Computed values

With r²SCAN+rVV10, we obtain for TiSi7C8 in F-43m a ΔE_f of -0.25 eV per atom.
Calculations on triclinic Sn4Pt3PdS4 in P-1 with r²SCAN+rVV10 yield a ΔE_f of -0.64 eV per atom.
Calculations on AlSi7C7N in Pmn21 with r²SCAN+rVV10 yield a ΔE_f of -0.47 eV per atom.
Calculations on orthorhombic SnNiCa in Pnma with DFT (r2SCAN) yield a ΔE_f of -0.50 eV per atom.
Calculations on orthorhombic Sr2(CO3)(OH)2 in Cmcm with HSE06+D3 yield a ΔE_f of -2.15 eV per atom.
Calculations on CsRh4Ge3 in P4/nmm with r²SCAN+rVV10 yield a ΔE_f of -0.42 eV per atom.
With DFT (r2SCAN), we obtain for δ-oxovanadium(V) phosphate a ΔE_f of -2.42 eV per atom. In the lab, VO(PO4) (phase not stated) shows a formation enthalpy of -2.4556 eV/atom (298 K).
Calculations on monoclinic TiNiF8 in C2 with r²SCAN+rVV10 yield a ΔE_f of -2.63 eV per atom.
Calculations on trigonal TaSc6Te7I7 in P-3 with r²SCAN+D4 yield a ΔE_f of -1.23 eV per atom.
With r²SCAN+rVV10, we obtain for rhombohedral V8Al6NiMgO32 in R3 a ΔE_f of -2.61 eV per atom.
With DFT (r2SCAN), we obtain for orthorhombic Lu2SCl4 in Pnna a ΔE_f of -2.50 eV per atom.
Calculations on orthorhombic MgB2C2 in Pnma with DFT (r2SCAN) yield a ΔE_f of 0.12 eV per atom.